Simulation summary

When CoHfInNi [F-43m] is calculated with DFT-r2SCAN (remark: doubtful), the longitudinal wave velocity of the polycrystalline aggregate is 4.891 km s⁻¹, the transverse acoustic velocity v<sub>T</sub> in polycrystalline form is 2.754 km s⁻¹ and the Debye temperature from elastic constants is 367.3 K. When Al<sub>2</sub>AsIn<sub>2</sub>PSb<sub>2</sub> [Amm2] is calculated with PET-OMat-S (machine-learned potential), the longitudinal wave velocity of the polycrystalline aggregate is 4.374 km s⁻¹, the transverse acoustic velocity v<sub>T</sub> in polycrystalline form is 2.440 km s⁻¹ and the Debye temperature from elastic constants is 263.7 K. We ran DFT-PBEsol on MnPt<sub>6</sub>Ti<sub>5</sub> [Immm] and found that its longitudinal wave velocity of the polycrystalline aggregate is 4.968 km s⁻¹, its transverse acoustic velocity v<sub>T</sub> in polycrystalline form is 2.676 km s⁻¹ and its Debye temperature from elastic constants is 363.0 K. When rock-salt lutetium monosulfide [Fm-3m] is calculated with PET-MAD-S 1.6 (machine-learned potential), the longitudinal wave velocity of the polycrystalline aggregate is 4.471 km s⁻¹, the transverse acoustic velocity v<sub>T</sub> in polycrystalline form is 2.465 km s⁻¹ and the Debye temperature from elastic constants is 304.4 K. When Cl<sub>6</sub>Cs<sub>2</sub>MnTl [Fm-3m] is calculated with PET-OMat-S (machine-learned potential), the longitudinal wave velocity of the polycrystalline aggregate is 2.588 km s⁻¹, the transverse acoustic velocity v<sub>T</sub> in polycrystalline form is 1.200 km s⁻¹ and the Debye temperature from elastic constants is 126.7 K. When LaInZnTe2Se [Pm] is calculated with DFT-PBEsol, the longitudinal wave velocity of the polycrystalline aggregate is 2.744 km s⁻¹, the transverse acoustic velocity v<sub>T</sub> in polycrystalline form is 1.622 km s⁻¹ and the Debye temperature from elastic constants is 168.3 K. We ran DFT-PBEsol on GeLa<sub>2</sub>SiZn<sub>2</sub> [C222<sub>1</sub>] and found that its longitudinal wave velocity of the polycrystalline aggregate is 4.934 km s⁻¹, its transverse acoustic velocity v<sub>T</sub> in polycrystalline form is 2.983 km s⁻¹ and its Debye temperature from elastic constants is 350.8 K. When CoCu<sub>5</sub>Ni<sub>4</sub> [C2/m] is calculated with DFT-PBEsol, the longitudinal wave velocity of the polycrystalline aggregate is 5.652 km s⁻¹, the transverse acoustic velocity v<sub>T</sub> in polycrystalline form is 2.863 km s⁻¹ and the Debye temperature from elastic constants is 431.9 K. We ran DFT-PBEsol on Al<sub>2</sub>MnRe<sub>3</sub> [Amm2] (remark: doubtful: it relaxed to a cell whose proportions differ from the given one's by over 8%) and found that its longitudinal wave velocity of the polycrystalline aggregate is 5.673 km s⁻¹, its transverse acoustic velocity v<sub>T</sub> in polycrystalline form is 3.171 km s⁻¹ and its Debye temperature from elastic constants is 441.6 K. When Au<sub>3</sub>S<sub>3</sub>SeTa [R3m] is calculated with DFT-PBEsol, the longitudinal wave velocity of the polycrystalline aggregate is 2.959 km s⁻¹, the transverse acoustic velocity v<sub>T</sub> in polycrystalline form is 1.629 km s⁻¹ and the Debye temperature from elastic constants is 183.3 K. We ran DFT-r2SCAN on Ba<sub>3</sub>Cl<sub>4</sub>EuH<sub>4</sub> [I4mm] and found that its longitudinal wave velocity of the polycrystalline aggregate is 3.803 km s⁻¹, its transverse acoustic velocity v<sub>T</sub> in polycrystalline form is 2.136 km s⁻¹ and its Debye temperature from elastic constants is 251.7 K. When K2NaCrH6 [Fm-3m] is calculated with MACE-MPA-0+D3(BJ) (machine-learned potential), the longitudinal wave velocity of the polycrystalline aggregate is 5.159 km s⁻¹, the transverse acoustic velocity v<sub>T</sub> in polycrystalline form is 3.257 km s⁻¹ and the Debye temperature from elastic constants is 453.9 K. When AlGe<sub>3</sub>W<sub>2</sub> [Amm2] is calculated with DFT-PBEsol, the longitudinal wave velocity of the polycrystalline aggregate is 5.740 km s⁻¹, the transverse acoustic velocity v<sub>T</sub> in polycrystalline form is 3.501 km s⁻¹ and the Debye temperature from elastic constants is 468.1 K. We ran DFT-PBEsol on BCV<sub>3</sub> [Cmcm] and found that its longitudinal wave velocity of the polycrystalline aggregate is 9.212 km s⁻¹, its transverse acoustic velocity v<sub>T</sub> in polycrystalline form is 5.376 km s⁻¹ and its Debye temperature from elastic constants is 827.2 K. When Al<sub>2</sub>InNP<sub>2</sub> [Imm2] is calculated with DFT-PBEsol, the longitudinal wave velocity of the polycrystalline aggregate is 6.656 km s⁻¹, the transverse acoustic velocity v<sub>T</sub> in polycrystalline form is 3.622 km s⁻¹ and the Debye temperature from elastic constants is 457.5 K. We ran DFT-PBEsol on PdInPb [Ima2] and found that its longitudinal wave velocity of the polycrystalline aggregate is 3.380 km s⁻¹, its transverse acoustic velocity v<sub>T</sub> in polycrystalline form is 1.661 km s⁻¹ and its Debye temperature from elastic constants is 200.5 K. When NiRuScZn [F-43m] is calculated with SevenNet-0 (machine-learned potential), the longitudinal wave velocity of the polycrystalline aggregate is 4.648 km s⁻¹, the transverse acoustic velocity v<sub>T</sub> in polycrystalline form is 1.961 km s⁻¹ and the Debye temperature from elastic constants is 271.3 K. When AlIn<sub>3</sub>Pt<sub>4</sub>Ta<sub>4</sub> [P-43m] is calculated with DFT-PBEsol, the longitudinal wave velocity of the polycrystalline aggregate is 4.560 km s⁻¹, the transverse acoustic velocity v<sub>T</sub> in polycrystalline form is 2.357 km s⁻¹ and the Debye temperature from elastic constants is 292.7 K. We ran DFT-PBEsol on AlCuGaTi<sub>6</sub> [P-6] and found that its longitudinal wave velocity of the polycrystalline aggregate is 6.437 km s⁻¹, its transverse acoustic velocity v<sub>T</sub> in polycrystalline form is 3.507 km s⁻¹ and its Debye temperature from elastic constants is 463.8 K. We ran MACE-MPA-0 (machine-learned potential) on Ba<sub>2</sub>CrNbO<sub>6</sub> [Fm-3m] (remark: not the ground state) and found that its longitudinal wave velocity of the polycrystalline aggregate is 6.459 km s⁻¹, its transverse acoustic velocity v<sub>T</sub> in polycrystalline form is 3.650 km s⁻¹ and its Debye temperature from elastic constants is 505.6 K. We ran DFT-PBEsol on AgAlSe<sub>2</sub>SiTe<sub>2</sub> [C2] and found that its longitudinal wave velocity of the polycrystalline aggregate is 3.466 km s⁻¹, its transverse acoustic velocity v<sub>T</sub> in polycrystalline form is 1.937 km s⁻¹ and its Debye temperature from elastic constants is 214.6 K. When AsGaIn<sub>3</sub>Sb<sub>3</sub> [Pm] is calculated with PET-MAD-S 1.6 (machine-learned potential), the longitudinal wave velocity of the polycrystalline aggregate is 3.426 km s⁻¹, the transverse acoustic velocity v<sub>T</sub> in polycrystalline form is 1.765 km s⁻¹ and the Debye temperature from elastic constants is 182.7 K. When CsCl-type ClH<sub>4</sub>N [P-43m] is calculated with vdW-DF3-opt2, the longitudinal wave velocity of the polycrystalline aggregate is 5.520 km s⁻¹, the transverse acoustic velocity v<sub>T</sub> in polycrystalline form is 3.107 km s⁻¹ and the Debye temperature from elastic constants is 492.0 K. As measured, ClH4N (solid, Pm-3m) has a Debye temperature of 266 K. We ran PET-MAD-S 1.6 (machine-learned potential) on Fr2NaAlCl6 [No. 225] and found that its longitudinal wave velocity of the polycrystalline aggregate is 3.244 km s⁻¹, its transverse acoustic velocity v<sub>T</sub> in polycrystalline form is 1.847 km s⁻¹ and its Debye temperature from elastic constants is 201.5 K. When AgBC<sub>4</sub>P<sub>4</sub> [P-43m] is calculated with DFT-r2SCAN, the longitudinal wave velocity of the polycrystalline aggregate is 4.257 km s⁻¹, the transverse acoustic velocity v<sub>T</sub> in polycrystalline form is 1.090 km s⁻¹ and the Debye temperature from elastic constants is 123.1 K. We ran DFT-HSE06 on MgS (magnesium sulphide) [F-43m] and found that its longitudinal wave velocity of the polycrystalline aggregate is 6.519 km s⁻¹, its transverse acoustic velocity v<sub>T</sub> in polycrystalline form is 3.199 km s⁻¹ and its Debye temperature from elastic constants is 377.8 K. We ran DFT-PBEsol on La2CeSn3Bi6 [C2/m] and found that its longitudinal wave velocity of the polycrystalline aggregate is 3.000 km s⁻¹, its transverse acoustic velocity v<sub>T</sub> in polycrystalline form is 1.464 km s⁻¹ and its Debye temperature from elastic constants is 160.3 K. When MoPdTiZr [F-43m] is calculated with EAM (force field), the longitudinal wave velocity of the polycrystalline aggregate is 5.197 km s⁻¹, the transverse acoustic velocity v<sub>T</sub> in polycrystalline form is 2.209 km s⁻¹ and the Debye temperature from elastic constants is 283.4 K. When MgAgBi [F-43m] is calculated with PET-OMat-S (machine-learned potential), the longitudinal wave velocity of the polycrystalline aggregate is 3.075 km s⁻¹, the transverse acoustic velocity v<sub>T</sub> in polycrystalline form is 1.423 km s⁻¹ and the Debye temperature from elastic constants is 162.2 K. When half-Heusler GeNiZr [F-43m] is calculated with PBE0, the longitudinal wave velocity of the polycrystalline aggregate is 6.106 km s⁻¹, the transverse acoustic velocity v<sub>T</sub> in polycrystalline form is 3.526 km s⁻¹ and the Debye temperature from elastic constants is 456.8 K. When cubic potassium hexabromorhenate(IV) is calculated with PET-OMat-S (machine-learned potential) (remark: not the ground state), the longitudinal wave velocity of the polycrystalline aggregate is 2.069 km s⁻¹, the transverse acoustic velocity v<sub>T</sub> in polycrystalline form is 1.064 km s⁻¹ and the Debye temperature from elastic constants is 109.9 K. When NiSb<sub>2</sub> (nickel diantimonide) [Pa-3] is calculated with SevenNet-0 (machine-learned potential), the longitudinal wave velocity of the polycrystalline aggregate is 3.848 km s⁻¹, the transverse acoustic velocity v<sub>T</sub> in polycrystalline form is 1.472 km s⁻¹ and the Debye temperature from elastic constants is 180.0 K.